Simulation summary

crystal & symmetry & case & functional & theoretical band gap [eV] \\
\hline
Ga7 P6 Sb1 & Cm & fixed In$_{7}$P$_{6}$Sb cell & DFT-r2SCAN & 0.00 \\